First-principles data

Formula & Space group & System & Method & Remark & Result \\
\hline
tetragonal copper dialuminide (CuAl$_2$) & I4/mcm, no. 140 & Zr$_{\mathrm{Cu}}$ & optB86b-vdW on r2SCAN geometries & not checked against measurements & dissolution energy of Zr with elemental bulk Zr and Cu as reference states 1.54 eV \\
RuCp2 adsorbed on Si(100)-(2×1), with one OH and one H on each dimer, and every OH on the same side of the row & - & coverage 0.85 × 10¹⁴ cm⁻², molecular state & r2SCAN+rVV10 & - & Bader charge on the adsorbate (net, positive for electron loss) 0.09 e; change in vacuum level on adsorption -0.58 eV \\
a-InGaZnO$_4$ & - & O atom (bonded to 1 In, 1 Ga and 2 Zn; 2.75 Å from the defect) at interstitial H (charge +1; as a hydroxyl; nearest metals Ga at 2.5 Å, Zn at 2.5 Å, Zn at 2.7 Å, Ga at 2.8 Å and Ga at 3.0 Å) & DFT-r2SCAN & not checked against measurements; a learned potential made the glass; includes a lasting rearrangement of the glass; without the cell's charged background, about 0.2 eV higher per unit of positive charge; with the core hole its sign may differ & initial-state chemical shift of the O 1s binding energy from its mean in the defect-free film 0.20 eV; initial-state O 1s core-level shift (CLS) from the same atom's binding energy in the pristine structure 0.47 eV \\
Ba-doped anatase TiO$_2$ with 1 Ba substituting for Ti and 1 oxygen vacancy per 16 formula units & - & lowest arrangement found, stress-free, space group Pm, the ideal anatase cell's axes a ≤ b, single domain at 0 K and fixed strain & DFT (LDA) & the same calculation in r2SCAN+rVV10 missed its lab check; the anatase cell is partly reconstructed; a very soft mode makes the permittivity uncertain along one axis; functionals disagree on whether it's polar; the cell is polar, so this may be a frozen ferroelectric's response & lowest principal static dielectric constant 25.2; intermediate principal static relative permittivity 46.9; largest principal component of the total (electronic + ionic) static dielectric tensor 131 \\
3-layer WSe$_2$ nanosheet with mirror-symmetric AbA–BcB–AbA stacking & - & sites labeled bottom to top, uppercase for anions, external vertical field D/ε0, upward taken as positive, frozen geometry, potential in the vacuum above minus that below, external linear potential removed & DFT (LDA) & not checked against measurements & ΔV at D/ε$_0$ = 2 V/nm 3372.9 mV \\
oxidative-addition channel of the gas-phase Ir(acac)(CO) + SiH$_2$Cl$_2$ reaction leading to Ir(SiH$_2$Cl)(acac)Cl(CO) & - & acac: acetylacetonate & ωB97M-V//ωB97X-D3(BJ) & this method missed its lab check on transition metals' reaction enthalpies & enthalpy of reaction at 298 K -193.4 kJ/mol; ΔG$_r$ at 1 bar and 100 °C -127.5 kJ/mol; ΔG$_r$ at 1 bar and 200 °C -108.9 kJ/mol; ΔG$_r$ at 1 bar and 300 °C -90.4 kJ/mol; ΔG$_r$ at 1 bar and 400 °C -72.0 kJ/mol \\
homogeneous gas reaction in which BF$_3$ and BCl$_3$ swap ligands to yield BClF$_2$ and BCl$_2$F & - & - & r2SCAN-D4//ωB97X-D3(BJ) & not checked against measurements & enthalpy of reaction at 298 K 2.9 kJ/mol \\
gas-phase dissociation GaF3(OMe2)⁺ (in loosely held pieces) → GaF3⁺ + Me2O & - & - & ωB97M-V//ωB97X-D3(BJ) & not checked against measurements & D(0 K) 4.44 eV \\
product complex for the gas-phase abstraction reaction PtF$_6$ + CH$_3$ → PtF$_5$ + CH$_3$F & - & multiplicity = 2 & ωB97M-V//ωB97X-D3(BJ) & not checked against measurements; strong spin-orbit coupling is left out & ΔH(298 K) relative to separated reactants -414.2 kJ/mol \\
clean (110) facet of W & - & reaction [C5H14NSi]* + HfCp2Me2 → Me* + [C5H14NSi]Hf(C5H5)2Me* (HfCp2Me2 = bis(cyclopentadienyl)dimethylhafnium) at a full inhibitor layer of (dimethylamino)trimethylsilane (bound by SiMe3(NMe2) → SiC5H14N* + ½ H2; 2.0 per nm²), 1.48 nm² slab cell, gas phase at 10 Pa & transition-state theory on optB88-vdW//r2SCAN+rVV10 & not checked against measurements; from a constrained structure, not a true saddle; other bonds change too; with estimated vibrations & common logarithm of the rate coefficient for the reverse process (per second) at 250 °C -1.0 \\
gas-phase reaction RhO2 → Rh + O2 & - & - & optB88-vdW//PBE0-D3(BJ) & the same calculation in ωB97M-V missed its lab check on main-group barriers; the saddle lies below the separated products & Eyring activation enthalpy at 298 K (single step) 330.1 kJ/mol \\
clean CoSi$_2$(111) surface with Si–Co–Si trilayer termination & - & N atom (in C8H24N4Ta; bonded to 2 C and Ta, and to Si of the surface) of reacted Ta(NMe2)5 (split into C8H24N4Ta (on Co and Si) and C2H6N (on Si)), adsorbed at a surface density of 0.91 × 10¹⁴ per cm² & RPBE ΔSCF on r2SCAN+rVV10 geometries & its lab check passed, but had no case like this; other products may be lower & N 1s core-level binding energy relative to E$_F$ (calibrated against one experimental peak) 398.77 eV \\
α-titanium & P6$_3$/mmc, no. 194 & r²SCAN geometry & DFT-PBEsol & the lattice has imaginary phonons at 295 K in one or more functionals & ρ₀λ product along a (constant mean free path approximation) 12.3 ×10⁻¹⁶ Ω m²; ρ₀λ product along c (constant mean free path approximation) 10.1 ×10⁻¹⁶ Ω m²; ρλ product (constant mean free path, from the direction-averaged conductivity) 11.5 ×10⁻¹⁶ Ω m² \\
the aqueous cleavage of the Y-O bond of Y(OH)2(H2O)-OSi(OH)3 (a cluster model of a silicate of Y) by HF2⁻ & - & 3 further explicit waters, etchant at 1 mol/L, a path on which the metal first binds the new group & r2SCAN-D4/SMD//B3LYP-D4 & this method missed its lab check; the metal has fewer neighbors than in many solids, so may react far more easily than its film; the metal may hold too few waters; ωB97M-V's barriers on metals are below measured ones; forms with a further bridge, which can be much lower, were left out & Gibbs free energy barrier at 25 °C (largest rise from the reactants or any preceding minimum) 39.4 kJ/mol; log10 of the Eyring rate constant per bond (s⁻¹) at 25 °C and 1 M etchant 5.9 \\
gas-phase reaction CoCp(CO)2 + HF → CoF(CO)2 + CpH & - & - & transition-state theory on CCSD(T)//PBE0-D3(BJ) & not checked against measurements; the saddle lies below the separated products; a ground state's spin is unsure; a large T1 diagnostic; the products need a change of spin; the barrier from the reactants' complex may be much higher & decadic logarithm of the rate per molecule (s⁻¹) at T = 200 °C with 100 Pa of the co-reactant -15.0; decadic logarithm of the rate per molecule (s⁻¹) at T = 300 °C with 100 Pa of the co-reactant -11.9; decadic logarithm of the rate per molecule (s⁻¹) at T = 400 °C with 100 Pa of the co-reactant -9.7 \\
bare RuAl(110) & - & C atom (in C4H4S; bonded to H and 2 C, and to Al and Ru of the surface) of reacted thiophene (rearranged), coverage 1.00 per nm² & RPBE ΔSCF on r2SCAN+rVV10 geometries & its lab check passed, but had no case like this; other products may be lower & C 1s core-level binding energy relative to E$_F$ (calibrated against one experimental peak) 284.54 eV \\
H_i in a supercell of m-HfO$_2$(010) between TiN(001) electrode slabs with an added 3.7 O per nm² & - & 9.4×10¹³ defects/cm² in monoclinic HfO$_2$, 10.9 Å from the electrode's outermost atomic layer at interface 1 & DFT-HSE06 & one site in one model; includes a wider rearrangement of the stack; only one void was searched; not checked against measurements & defect formation energy, E$_F$ set by the metal electrode, μ from the total energy of the H$_2$ molecule 1.18 eV \\
Ta at the Σ7 (0001) twist grain boundary in hcp Ru & - & area per solute atom of 1.33 nm² & DFT-r2SCAN & not checked against measurements & segregation energy to the free surface, referenced to a substitutional solute in bulk Ru, most favourable site on either fracture surface (negative favours segregation) -0.46 eV \\
GB diffusion of Si in bcc Mo (along the Σ5(310)[001] STGB) & - & - & RPBE & the same calculation in r2SCAN missed its lab check & ΔE$_{sub}$ of Si relative to the most stable Si state there 0.00 eV; excess energy of interstitial or interstitialcy Si over the most favorable Si state there 0.41 eV \\
amorphous In-Ga oxide (In:Ga = 1:5) & - & Ga atom (neighbours O at 1.80, 1.85 and 1.93 Å; H at 1.59 Å; nearest metal Ga at 2.72 Å; 1.59 Å from the defect) at an O vacancy holding one H (charge +1; as H on metal; the missing O was bonded to 3 Ga; nearest metals Ga at 1.8 Å, Ga at 2.2 Å, Ga at 2.3 Å, Ga at 2.8 Å and Ga at 3.4 Å) & HSE06 on r2SCAN geometries & such values missed their lab check; a learned potential made the glass & gallium-71 quadrupolar coupling C_Q -23.6 MHz; asymmetry parameter η of the electric field gradient tensor 0.70 \\
gas-phase ion-pair dissociation e⁻ + C$_2$H$_5$F → CH$_3$CHF⁺ + H⁻ + e⁻ & - & parent molecule: fluoroethane & PBE0-D3(BJ)//ωB97X-D3(BJ) & not checked against measurements & thermochemical reaction threshold ΔE(0 K) 11.34 eV \\
gas-phase dissociative ionization e⁻ + PdMe → Pd + CH3⁺ + 2 e⁻ & - & - & PBE0-D3(BJ)//ωB97X-D3(BJ) & not checked against measurements & thermochemical reaction threshold ΔE(0 K) 11.90 eV \\
Al3Ni & Pnma & Ni on Al's site paired with one Al vacancy & PBEsol + transition-state theory with r2SCAN vibrations & the same calculation in r2SCAN missed its lab check on diffusion in compounds; its lowest form is Ni vacancy plus 2 × Ni on Al's site; a lower path may exist & log10 of the defect diffusion coefficient along the a axis in cm²/s at 300 °C -11.3 \\
α-quartz SiO2 & P3221 & Re on Si's site, net spin 4 μB at charge -1 and 3 μB at charge -2, in a metastable form at charge -1 & DFT-r2SCAN & a lower electronic state was found; such values missed their lab check & reorganisation energy λ for q = -1, starting at the q = -2 equilibrium geometry 2.77 eV \\